Computed values

Q: What does r²SCAN on HSE06 geometries give for a Ta-on-Si substitution in 4H-silicon carbide (4H polytype, charge 0, spin 1/2, on the quasi-cubic site of Si, about C1 symmetry, nucleus: C with 3 Si at 1.85 to 1.86 Å and 1 Ta at 2.08 Å, 2.08 Å from the atom with the most spin) (remark: not fully relaxed; in a test radical the isotropic part was over 25% off the all-electron value)?
A: The isotropic ¹³C hyperfine coupling constant is -4.89 MHz and the anisotropic ¹³C HFC A<sub>aniso</sub> (A∥ = A<sub>iso</sub> + 2A_aniso) is 2.23 MHz.

Task: estimate the r²SCAN on HSE06 geometries result for Al on a lattice site adjacent to Al on a lattice site in cubic carbon (C) in Fd-3m, No. 227 (charge +1, spin 1/2, about Cs symmetry, nucleus: C with 4 C at 1.53 to 1.56 Å, 2.4 Å from the atom with the most spin) (remark: in a test radical the isotropic part was over 25% off the all-electron value).
Answer: isotropic ¹³C hyperfine coupling constant 16.2 MHz and anisotropic ¹³C HFC A<sub>aniso</sub> (A∥ = A<sub>iso</sub> + 2A_aniso) 4.42 MHz